Calculated properties

ordered Cs0.5K0.5Fe2As2 (Cmmm), uniaxially strained by -2.25% along [100]; WC; magnetic moment per atom: 0.32 μB/atom
CrNbCN (R3m); LDA; magnetic moment per atom: 0.42 μB/atom
Fe5CoNi4 (P2/m), under biaxial strain of +0.5% in the (001) plane; PBEsol; magnetic moment per atom: 1.64 μB/atom
chromium(III) fluoride (R-3c), in the MoF3 lattice; PBE; magnetic moment per atom: 0.00 μB/atom
VNb2TaO8 (Cmm2), under biaxial strain of -0.5% in the (001) plane; PBEsol; magnetic moment per atom: 0.26 μB/atom
BaMn2Ge2O7 (Cmcm); r2SCAN; magnetic moment per atom: 0.00 μB/atom
6H-Ba3Cr2WO9 (P63/mmc); r2SCAN; magnetic moment per atom: 0.00 μB/atom
Sr2ZrRuO6 (P4/mmm), initial space group P4mm; r2SCAN; magnetic moment per atom: 0.21 μB/atom
ordered VWSn0.25Si0.75 (P-43m); PBE; magnetic moment per atom: 0.30 μB/atom
NiTiCl6 (R3); revPBE; magnetic moment per atom: 0.25 μB/atom
PdCo (P-6m2); PBEsol; magnetic moment per atom: 1.13 μB/atom [expt.: PdCo (phase not stated): saturation moment per atom = 1.16 μB]
Ni3Fe (R-3m), -2% biaxial strain in the (0001) plane; PBE; magnetic moment per atom: 1.04 μB/atom [expt.: unstrained Ni3Fe (Cu3Au type, Pm-3m): saturation moment per atom = 1.2 μB (0 K, ordered state)]
BaCrSb2 (I4/mmm), uniaxially strained by -2.25% along [001]; PBE; magnetic moment per atom: 0.00 μB/atom
CoPtNi2 (Pmmm); LDA; magnetic moment per atom: 0.80 μB/atom
CdCl2-type cobalt chloride, uniaxially strained by -0.8% along [11-20]; B3LYP; magnetic moment per atom: 1.00 μB/atom
ordered CuCrP0.5As0.5 (P4mm); PBEsol; magnetic moment per atom: 0.03 μB/atom